{"formula": "NbNiO6Rh", "sg": "P4_2nm", "xc": "r2SCAN", "Curie–Weiss temperature [K]": 1.1}
{"formula": "Cr2NiSe4", "sg": "C2/m", "xc": "r2SCAN", "Curie–Weiss temperature [K]": -31}
{"formula": "hilgardite-type B5BrEu2O9", "xc": "r²SCAN+U", "Curie–Weiss temperature [K]": 2.2}
{"formula": "Al3Fe4Ti2", "sg": "P-3m1", "xc": "r2SCAN", "Curie–Weiss temperature [K]": -208}
{"formula": "Co3Y4", "sg": "R-3m", "xc": "r2SCAN", "remark": "With all its spins parallel, the crystal lies 49 meV per spin above this order in r2SCAN, which is far more than in the model. So its spins don't follow the model, and none of these values can be relied on", "Curie–Weiss temperature [K]": 380}
{"formula": "Co2HfZr3", "sg": "Fmm2", "xc": "r2SCAN", "Curie–Weiss temperature [K]": -38}
{"formula": "Ir3Ni", "sg": "C2/m", "xc": "r2SCAN", "Curie–Weiss temperature [K]": 160}
{"formula": "Ba3IrNaO6", "sg": "R-3c", "xc": "r2SCAN", "Curie–Weiss temperature [K]": 5.5}